First-principles data

bare (110) face of molybdenum, reaction Ru(EtCp)(dmpd) → C14H19Ru* + H* (by C-H scission; Ru(EtCp)(dmpd) = (2,4-dimethylpentadienyl)(ethylcyclopentadienyl)ruthenium), 1.12 nm² of surface per supercell | RPBE//r2SCAN+rVV10 (remark: r2SCAN+rVV10 missed its lab check on barriers; a lower path may exist; crowded by its periodic images; the adsorbed molecule has a nearly broken bond) | activation barrier from the adsorbed state 0.26 eV
the reaction COH* → CO* + H* on Si-terminated CoSi2(111) | rev-vdW-DF2 (remark: this method missed its lab check) | forward activation barrier from the adsorbed reactant 0.52 eV
vacant O site with NH introduced, near the interface of amorphous SiO<sub>2</sub> on amorphous InGaZnO<sub>4</sub>, 6.4 Å into the a-InGaZnO<sub>4</sub> from interface 1 | HSE06 hybrid DFT (remark: one site in one model; a nearby site is lower; a lower state of another sort isn't counted; a lower structure may be missing; the passivant doesn't stay bonded at the defect; includes a wider rearrangement of the stack; an unsure charge correction; not checked against measurements) | passivation energy E<sub>pass</sub> with N<sub>2</sub> and H<sub>2</sub> molecules as atom reservoirs, negative for exothermic, at mid-gap E<sub>F</sub> of amorphous InGaZnO<sub>4</sub> -0.14 eV | energy of the passivation reaction with NH<sub>3</sub> that releases H<sub>2</sub> (negative = exothermic), E<sub>F</sub> at midgap of amorphous InGaZnO<sub>4</sub> 0.97 eV
(001)-oriented SrRuO<sub>3</sub>/P4mm-PbTiO<sub>3</sub>/SrRuO<sub>3</sub> heterostructure with SrO-terminated electrodes under short-circuit boundary conditions, 25 cation planes with TiO<sub>2</sub> outermost, SrRuO<sub>3</sub> (Pm-3m perovskite) strained to the film's in-plane cell, sharp-interface monodomain model | PBEsol with a finer k-mesh on r2SCAN+rVV10 geometries (remark: the same calculation in HSE06 missed its lab check; sensitive to spin; carriers spilled into the film in r2SCAN+rVV10, so barriers and fields reflect a pinned band edge, not the interface) | electron injection barrier at the electrode from which the polarization points away 1.37 eV | n-type Schottky barrier with polarisation pointing towards the interface -0.22 eV | hole Schottky barrier height with polarization pointing away from the interface 0.25 eV | depth of the valence-band maximum below the electrode Fermi level (P toward the interface) 1.83 eV
adsorbed H<sub>2</sub> + adsorbed F → adsorbed HF + adsorbed H over Rh(111) | harmonic transition-state theory on rev-vdW-DF2 (remark: this method missed its lab check on barriers) | log10 of the forward reaction rate per site in s⁻¹ at unit coverages and 200 °C 10.2 | log10 of the forward reaction rate per site in s⁻¹ at unit coverages and 300 °C 10.5 | log10 of the forward reaction rate per site in s⁻¹ at unit coverages and 400 °C 10.7 | log10 of the backward rate constant in site⁻¹ s⁻¹ at 300 °C and unit coverages 6.9
AlN(10-10) terminated by Al–NH<sub>2</sub> and N–H groups (one per surface Al and N, respectively), reaction N-AlMe2* + NH2 → N-AlMe(CH2)* + NH3 (hydrogen abstraction by a radical; following N-H* + AlMe3 → N-AlMe2* + CH4; the grafted Al is bonded to one N and one NH2 of the surface), simulation box cross-sectional area: 0.93 nm2 | r2SCAN+rVV10 (remark: not checked against measurements; no other adsorption site was searched) | adsorption energy prior to reaction (negative values indicate binding) -0.19 eV
a shorted capacitor of polar (Pca21) ZrO2 (111) between W-ended WN(0001) electrodes, 6 cation planes thick, NiAs-type WN strained to fit the film, abrupt single-domain model, polarization counted from cubic fluorite | HSE06 band edges on the r2SCAN+rVV10 line-up (remark: this method missed its lab check) | electron injection barrier at the electrode from which the polarization points away 1.61 eV | n-type Schottky barrier with polarisation pointing towards the interface 2.22 eV | hole Schottky barrier height with polarization pointing away from the interface 3.90 eV | depth of the valence-band maximum below the electrode Fermi level (P toward the interface) 3.29 eV
a-In–Ga–Zn–O with cation ratio In:Ga:Zn = 2:2:1, O atom (bonded to 3 Zn at 1.82 to 1.92 Å), quenched sample no. 8, free of defects | LAK on r2SCAN geometries (remark: such values missed their lab check; a learned potential made the glass) | ¹⁷O quadrupole coupling constant (C_Q) 4.68 MHz
OH-terminated m-HfO<sub>2</sub>(-111) (terminal OH: 2.3 nm⁻², bridging OH: 2.3 nm⁻²), O atom (bonded to H and O; donating an H bond to O) of intact adsorbed H2O2, surface concentration Γ = 0.76 nm⁻² | r2SCAN ΔSCF on r2SCAN+rVV10 geometries (remark: its lab check passed, but had no case like this; less sure, as electrons probably drifted into a level that the hole pulls down) | O 1s BE (vs. E<sub>vac</sub> of the adsorbate-free surface, one-point calibration to experiment) 538.46 eV | oxygen 1s core-electron binding energy shift (ΔCEBE) from the same level in the substrate 3.25 eV | final-state relaxation term in BE(O 1s) − BE(substrate O 1s) 1.40 eV
MgO, Hf incorporated on the Mg sublattice (Hf<sub>Mg</sub>), energetically preferred configuration in each charge state | HSE06 hybrid DFT (remark: the supercell may bias an open shell's anisotropy; not checked against measurements) | Fermi level above E<sub>V</sub> at which the stable charge state changes between +1 and 0, for a hydrostatic volume change of -1.5% 6.378 eV | Fermi level above E<sub>V</sub> at which the stable charge state changes between +1 and 0, for a hydrostatic volume change of +1.5% 6.342 eV | defect level (+1/0) above E<sub>v</sub> with -2% biaxial strain in the (001) plane, in the energetically preferred orientation 6.310 eV | ε(+1/0) − E<sub>VBM</sub> for the lowest-energy orientation under [110] uniaxial stress at -1% strain 6.313 eV | ε(+1/0) − E<sub>VBM</sub> for the lowest-energy orientation under [110] uniaxial stress at +1% strain 6.285 eV
one Ir atom on suspended single-layer 1H-WS<sub>2</sub> with two adjacent S2 double vacancies, each an empty column, at the relaxed adatom position | r2SCAN+rVV10 (remark: this method missed its lab check) | normal distance to the central plane of the 2D layer 1.80 Å
[Co(C<sub>2</sub>H<sub>4</sub>NO<sub>2</sub>)(H<sub>2</sub>O)<sub>4</sub>]+ in aqueous media, octahedral, quartet, ligand bound by 1 O on N and 1 carbonyl O, protonated at amide N; ligand, in any protonation state: acetohydroxamate | B3LYP-D4/C-PCM with 12 explicit outer waters | mean bond length from Co to the ligand's O on N 2.046 Å | mean bond length from Co to the ligand's carbonyl O 2.128 Å | average Co–O<sub>w</sub> bond distance 2.149 Å | number of solute–outer water hydrogen bonds with the solute as donor 9 | count of accepted hydrogen bonds from outer-sphere water 5
gaseous MoF5(OH), name: pentafluoro(hydroxo)molybdenum | binary-encounter-Bethe (BEB) theory on Hartree-Fock orbitals with an ωB97M-V threshold (remark: not checked against measurements; Hartree-Fock's electronic state may differ from DFT's) | Maxwell-averaged electron ionisation rate coefficient ⟨σv⟩ at T<sub>e</sub> = 2 eV 1.2e-17 m³/s | Maxwell-averaged electron ionisation rate coefficient ⟨σv⟩ at T<sub>e</sub> = 3 eV 2.3e-16 m³/s | Maxwell-averaged electron ionisation rate coefficient ⟨σv⟩ at T<sub>e</sub> = 5 eV 3.3e-15 m³/s | Maxwell-averaged electron ionisation rate coefficient ⟨σv⟩ at T<sub>e</sub> = 10 eV 3.1e-14 m³/s
gas-phase dissociative electron attachment e⁻ + SiMe3(vinyl) → SiMe3⁻ + C2H3 | ωB97M-V//ωB97X-D3(BJ) (remark: not checked against measurements) | thermochemical reaction threshold ΔE(0 K) 3.44 eV
low-density amorphous InGaZnO<sub>4</sub> (mass density 4.75 g/cm³) containing an H_i defect, E<sub>F</sub> at CBM, ½H<sub>2</sub> as reference state, 168-atom structure no. 1 | HSE06 (relaxed in HSE06) (remark: a learned potential made the glass; not checked against measurements) | E<sub>form</sub> (q = +1, most stable site) -0.65 eV | formation energy E<sub>f</sub> at the most favorable site for charge -1, with the -1 state restricted to the hydride 0.14 eV
Sc-site Ni at the [001] symmetric tilt Σ5 (210) boundary in the L1₂ intermetallic Al<sub>3</sub>Sc, A = 1.12 nm² per solute | r2SCAN meta-GGA (remark: not checked against measurements) | Δ(2γ_int) per solute atom in the Rice-Wang model, solute at its most stable site on either fracture surface (negative = embrittling) 0.08 eV | change in work of separation per unit area (solute at its most stable site on either fracture surface) 0.01 J m⁻² | surface segregation energy from a substitutional site in bulk Al<sub>3</sub>Sc, solute at its most stable site on either fracture surface (negative if bound) -1.13 eV
RuSi (#221), Ru interstitial (Ru<sub>i</sub>) | LAK + defect scattering theory (remark: not checked against measurements; a host atom left its site as it relaxed) | residual resistivity increase per at.% of defects, dilute limit 40.7 μΩ cm per at.%
WSi<sub>2</sub> (#139), randomly placed W atoms on Si sites, c = 5.8/100 per lattice site, or 9% relative to Si sites only, static ions, directional average | LDA + Kubo-Greenwood on PBEsol geometries (remark: not checked against measurements; the true value may be far higher, owing to localization; the host has few or slow carriers, so it may be off severalfold; spin-orbit coupling, which is left out, would probably raise it) | residual electrical resistivity 327 μΩ-cm | ρ<sub>res</sub>/c (c = defect concentration) 56 μΩ cm per % of sites
the gas-phase reaction BiH2(NiPr2) → BiH2 + NiPr2 | a collision-limit estimate on ωB97M-V//PBE0-D3(BJ) (remark: not checked against measurements) | log10 of an upper bound on the high-pressure rate constant in s⁻¹ at 200 °C 2.2 | log10 of an upper bound on the high-pressure rate constant in s⁻¹ at 300 °C 5.0 | log10 of an upper bound on the high-pressure rate constant in s⁻¹ at 400 °C 7.0
Co(0001) surface under thermal ALD of Co with Co<sub>2</sub>(CO)<sub>8</sub>, NH<sub>3</sub> and H<sub>2</sub> supplied in turn, doses: 10 Pa for 2 s then 100 Pa for 10 s then 100 Pa for 10 s, with 5 s purges | a mean-field microkinetic model on optB88-vdW//rev-vdW-DF2 (worse than guessing on published processes) (remark: this model missed its lab check; the model has no sink for the precursor's carbon, so any that stays limits growth; unlimited, CVD-like growth from an endless supply of gas, with solid C favoured) | net Co GPC at 100 °C 90 atoms/nm² | net Co GPC at 200 °C 46000 atoms/nm²
clean rutile TiO<sub>2</sub>(110) surface, etch step CH3F(g) → CH3 (on 1 O) + F (on 1 Ti) (CH3F breaking its C-F bond), periodic surface cell, 1.15 nm² in area | rev-vdW-DF2//r2SCAN+rVV10 (remark: not checked against measurements; sensitive to the slab's thickness) | pre-reaction adsorption energy, negative for a bound state -0.62 eV | reaction energy with the separated reactants as the zero of energy -1.64 eV
otherwise bare Al<sub>0.25</sub>Ga<sub>0.75</sub>N(10-10), reaction Mg(C5H5)2(g) + NH2* → NH(MgC5H5)* + C5H6(g) (exchange with a surface group; the two bonds swap partners) at a surface Ga atom, neighbouring N site occupied by H, cell area 1.29 nm² | r2SCAN+rVV10 (remark: crowded by its periodic images; one random arrangement of the alloy; the saddle covers only a later part of the step) | zero-point contribution to the forward activation energy, from the start of the path -0.12 eV | ZPE correction to the transition state energy, referenced to the separated reactants -0.08 eV
gaseous ReS, name: rhenium monosulfide | ωB97M-V//ωB97X-D3(BJ) (remark: a ground state's spin is unsure) | S 3p component of the MO emptied upon vertical ionization 71 % | Re 5d component of the MO emptied upon vertical ionization 22 % | portion of the vertically ionised orbital falling outside the shells occupied in the free atoms 6 % | RMS radius of the vertically ionized orbital 1.8 Å
gaseous PdBr2, name: palladium dibromide | binary-encounter-Bethe (BEB) theory on Hartree-Fock orbitals with an ωB97M-V threshold (remark: not checked against measurements; Hartree-Fock's electronic state may differ from DFT's) | total electron-impact ionization cross section at 70 eV 12.8 Å² | total electron-impact ionization cross section at 100 eV 12.3 Å² | total electron-impact ionization cross section at 200 eV 9.66 Å² | total electron-impact ionization cross section at 500 eV 5.68 Å² | total electron-impact ionization cross section at 1000 eV 3.44 Å²